{"formula": "Zn₄HfSnO₈", "sg": "P2/m", "case": "nitrogen dopant on an oxygen site (next to 2 Sn and 2 Zn), substituted fraction x = 1/16", "xc": "DFT (PBEsol)", "substitutional energy [eV]": 4.50}